Simulation summary

Compound & Space group & System & Theory & Remark & Result \\
\hline
CuIn4AlO8 & No. 216 & neutral missing O atom (next to 1 Al), supercell of 28 atoms & HSE06 & - & total spin moment ms of the cell 0.000 μ_B; largest atomic spin magnetic moment 0.000 μ_B \\
Sr2Cu2SSeF2 & No. 99 & neutral S-on-Cu antisite, supercell of 32 atoms & PBEsol & doubtful: the moment doesn't fit the electron count, so bands are partly filled on this k-mesh & total spin moment ms of the cell 0.831 μ_B; largest atomic spin magnetic moment 0.132 μ_B \\
LiMoS2 & No. 2 & neutral Mo-on-Li antisite (site 1 of 2), supercell of 32 atoms & r2SCAN & - & total spin moment ms of the cell 1 μ_B; largest atomic spin magnetic moment 0.717 μ_B \\
Hf2ZrFe4Ge4 & C2/m & neutral Zr-on-Hf antisite, 33-atom cell & r²SCAN+rVV10 & - & total spin moment ms of the cell 25.99 μ_B; largest atomic spin magnetic moment 2.629 μ_B \\
Sc5NCl8 & No. 12 & neutral missing Sc atom (6-fold site), supercell of 28 atoms & LDA & doubtful & total spin moment ms of the cell 0.000 μ_B; largest atomic spin magnetic moment 0.000 μ_B \\
anatase TiO2 & I41/amd & Bi substituting for Ti, 1 in 10 & PBEsol & - & total spin moment ms of the cell 1 μ_B; largest atomic spin magnetic moment 0.134 μ_B \\
ordered Cd0.125Zn0.875S0.75Se0.25 & No. 156 & neutral missing Zn atom (site 4 of 7), supercell of 48 atoms & PBEsol & doubtful: the moment doesn't fit the electron count, so bands are partly filled on this k-mesh & total spin moment ms of the cell 0.725 μ_B; largest atomic spin magnetic moment 0.077 μ_B \\
GeSi5 & No. 9 & neutral missing Si atom (site 2 of 5), supercell of 72 atoms & DD-r²SCANH & doubtful & total spin moment ms of the cell 2 μ_B \\
stannite Cu2CdGeTe4 & - & Sc at the Cd position, 1 of 4 replaced & PBEsol & doubtful & total spin moment ms of the cell 0.347 μ_B; largest atomic spin magnetic moment 0.093 μ_B \\
KLiSO4 & P63 & N substituting for O (2-fold site), 1 in 24 & r²SCAN+rVV10 & - & total spin moment ms of the cell 1 μ_B; largest atomic spin magnetic moment 0.485 μ_B \\
In4Sn3O12 & No. 1 & Mg at the In position (site 3 of 4), 1 of 8 replaced & PBEsol & - & total spin moment ms of the cell 1 μ_B; largest atomic spin magnetic moment 0.137 μ_B \\
ordered Rb0.5Na0.5HgBr3 & No. 148 & Ga at the Hg position, 1 of 8 replaced & r2SCAN & - & total spin moment ms of the cell 0.998 μ_B; largest atomic spin magnetic moment 0.389 μ_B \\
Mg5Ni3O8 & No. 166 & neutral missing Mg atom (site 3 of 3), supercell of 32 atoms & DD-PBE0 & - & total spin moment ms of the cell 10 μ_B; largest atomic spin magnetic moment 1.679 μ_B \\
zinc-blende ZnSe & F-43m & Ni substituting for Zn, 12.5% Ni & r²SCAN+rVV10 & - & total spin moment ms of the cell 2 μ_B; largest atomic spin magnetic moment 1.304 μ_B \\
In4Ga3N7 & No. 160 & neutral missing N atom (site 5 of 7), supercell of 42 atoms & r2SCAN & doubtful: the moment doesn't fit the electron count, so bands are partly filled on this k-mesh & total spin moment ms of the cell 0.750 μ_B; largest atomic spin magnetic moment 0.049 μ_B \\
RbSbS2 & No. 2 & Bi at the S position (site 1 of 4), 1 of 16 replaced & PBEsol & - & total spin moment ms of the cell 1 μ_B; largest atomic spin magnetic moment 0.323 μ_B \\
tetragonal SrTiO3 & I4/mcm & Mn substituting for Ti, 1 in 8 & OFR2 & - & total spin moment ms of the cell 3 μ_B; largest atomic spin magnetic moment 2.613 μ_B \\
monoclinic arsenic tritelluride & - & vanadium at the Te position (site 1 of 3), 16.7% V substitution & LDA & doubtful: the moment doesn't fit the electron count, so bands are partly filled on this k-mesh & total spin moment ms of the cell 1.198 μ_B; largest atomic spin magnetic moment 1.108 μ_B \\
Bi2Al4O9 & No. 55 & Hg at the Al position (6-fold site), 1 of 8 replaced & PBEsol & doubtful & total spin moment ms of the cell 0.500 μ_B; largest atomic spin magnetic moment 0.126 μ_B \\
NbMo2Se6 & - & neutral missing Se atom (next to 1 Mo and 2 Nb) in a sheet, supercell of 27 atoms & r2SCAN & doubtful: the moment doesn't fit the electron count, so bands are partly filled on this k-mesh & total spin moment ms of the cell 1.106 μ_B; largest atomic spin magnetic moment 0.310 μ_B \\
Mg2CoWO6 & No. 146 & Ni at the Mg position (site 1 of 2), 1 of 8 replaced & r2SCAN & - & total spin moment ms of the cell 14 μ_B; largest atomic spin magnetic moment 2.590 μ_B \\
SrCu2O2 & I41/amd & N substituting for O, 12.5% N & r2SCAN & - & total spin moment ms of the cell 1 μ_B; largest atomic spin magnetic moment 0.327 μ_B \\
V2Pt9Ag & P4/mmm & Ni substituting for Pt (site 1 of 4), 1 in 18 & r2SCAN & doubtful & total spin moment ms of the cell 5.534 μ_B \\
chalcopyrite silver gallium telluride & - & Cr at the Ag position, 1 of 8 replaced & r2SCAN & - & total spin moment ms of the cell 4.998 μ_B; largest atomic spin magnetic moment 4.173 μ_B \\